DFT results

* Pd₃Cd [I4/mmm, tetragonal]: r²SCAN interband imaginary permittivity ε″ at 3 eV 10, interband imaginary permittivity ε″ at 5 eV 5.0
* La2Ni2Pd [P4/mbm]: r²SCAN first-neighbor distance r(Ni–Ni) 2.39 Å, d_NN(La–Ni) 2.82 Å, d_NN(Ni–Pd) 2.93 Å
* M-YbTaO₄: r²SCAN formation energy from the elements -3.36 eV/atom
* K3FeS3 [P21/c]: r2SCAN+rVV10 electron effective mass along a direction 16° from [100] 40 m₀
* SrCaNp₂O₈ [P2/c, monoclinic]: r²SCAN m_e* (DOS) 15 m₀, N_c at 300 K 1.4e+21 cm⁻³, energy offset of the next same-spin conduction band 0.00 eV, m_h 12 m₀, DOS effective mass m*_DOS (holes) 14 m₀, VB effective density of states at 300 K 1.3e+21 cm⁻³
* Ba₂ZnPtO₆ [Fm3̄m, cubic]: r²SCAN colour parameter L* 40, a* coordinate in CIELAB color space 22, CIE 1976 b* coordinate -9, C* 24
* BaCu2InSe4 [I-42m]: r2SCAN+rVV10 colour parameter L* 58, a* coordinate in CIELAB color space 5, CIE 1976 b* coordinate -6, C* 7
* Ti₃O₃N₂ [Cm, monoclinic]: r²SCAN compression modulus 197 GPa